Simulation summary

Task: estimate the r²SCAN+U result for Co2 O9 Rh1 Sr3 (C2).
Answer: G-modulus 51.8 GPa, Young modulus 139 GPa, negative ratio of transverse to axial strain 0.34, density ρ 5.81 g/cm³, bulk modulus B 142 GPa and universal elastic anisotropy index 1.8

Task: estimate the r2SCAN result for O11 P3 Ru1 Si1 (R-3c).
Answer: G-modulus 37.9 GPa, Young modulus 93.8 GPa, negative ratio of transverse to axial strain 0.24, density ρ 3.40 g/cm³, bulk modulus B 57.3 GPa and universal elastic anisotropy index 0.44

Q: What does r²SCAN+U+rVV10 give for K2Ni(CO3)2·4H2O (P2_1/c)?
A: The G-modulus is 10.8 GPa, the Young modulus is 29.1 GPa, the negative ratio of transverse to axial strain is 0.35, the density ρ is 2.43 g/cm³, the bulk modulus B is 26.4 GPa and the universal elastic anisotropy index is 2.2.

Task: estimate the r2SCAN result for ThCr2Si2-type SrCo2Si2 (I4/mmm).
Answer: G-modulus 67.4 GPa, Young modulus 159 GPa, negative ratio of transverse to axial strain 0.18, density ρ 5.26 g/cm³, bulk modulus B 70.5 GPa and universal elastic anisotropy index 1.7

Task: estimate the r²SCAN+rVV10 result for Ba2 Bi1 Ga1 O1 (P2_1/m).
Answer: G-modulus 20.1 GPa, Young modulus 50.9 GPa, negative ratio of transverse to axial strain 0.27, density ρ 6.14 g/cm³, bulk modulus B 35.5 GPa and universal elastic anisotropy index 0.76

Q: What does r2SCAN give for Nb1 O3 Sr1 (P4/mbm)?
A: The G-modulus is 89.3 GPa, the Young modulus is 230 GPa, the negative ratio of transverse to axial strain is 0.29, the density ρ is 5.80 g/cm³, the bulk modulus B is 177 GPa and the universal elastic anisotropy index is 0.41.

Q: What does r2SCAN give for Ag10 Al2 Sr1 (Fmmm)?
A: The G-modulus is 25.7 GPa, the Young modulus is 70.1 GPa, the negative ratio of transverse to axial strain is 0.36, the density ρ is 8.29 g/cm³, the bulk modulus B is 84.6 GPa and the universal elastic anisotropy index is 0.96.

Q: What does r2SCAN give for calcium oxide (CaO) (P6_3/mmc)?
A: The G-modulus is 71.2 GPa, the Young modulus is 177 GPa, the negative ratio of transverse to axial strain is 0.24, the density ρ is 3.38 g/cm³, the bulk modulus B is 115 GPa and the universal elastic anisotropy index is 0.19.
Measurements on CaO (Fm-3m) find a Young's modulus of 181 GPa (polycrystal, 273 K) and a density of 3.35 g/cm³ (theoretical density). Measurements on CaO (lime, Fm-3m) find a bulk modulus of 111 GPa (298 K, isothermal). Measurements on CaO (rock salt, Fm-3m) find a shear modulus of 81.12 GPa (single crystal, 298 K, Hill average from single-crystal constants, ultrasonic pulse) and a Poisson's ratio of 0.218 (298 K, Hill average of single-crystal constants, pulse ultrasonics).

Task: estimate the r²SCAN+U result for Ni3 O16 Te3 Ti2 (Cm).
Answer: G-modulus 53.5 GPa, Young modulus 135 GPa, negative ratio of transverse to axial strain 0.27, density ρ 5.22 g/cm³, bulk modulus B 86.0 GPa and universal elastic anisotropy index 0.92

Q: What does r2SCAN give for Cu2 Mn1 S4 Si1 (I-42m)?
A: The G-modulus is 31.0 GPa, the Young modulus is 82.6 GPa, the negative ratio of transverse to axial strain is 0.33, the density ρ is 3.83 g/cm³, the bulk modulus B is 82.6 GPa and the universal elastic anisotropy index is 0.78.
Experiment gives Cu2 Mn1 S4 Si1 (orthorhombic, Pmn21) a density of 3.7431 g/cm³ (calculated from X-ray cell).

Task: estimate the r2SCAN result for Nb2 Rh3 Zn1 (P4/mmm).
Answer: G-modulus 74.1 GPa, Young modulus 200 GPa, negative ratio of transverse to axial strain 0.35, density ρ 10.4 g/cm³, bulk modulus B 218 GPa and universal elastic anisotropy index 0.35

Task: estimate the r2SCAN result for Ca2 Pd1 Pt1 (Fm-3m).
Answer: G-modulus 26.4 GPa, Young modulus 70.5 GPa, negative ratio of transverse to axial strain 0.34, density ρ 7.54 g/cm³, bulk modulus B 71.3 GPa and universal elastic anisotropy index 0.51